Calculated properties

HfTi3Cr2Si4 (Amm2) by DFT (PBEsol) -> average distance from Ti to its 15 nearest neighbors 2.902 Å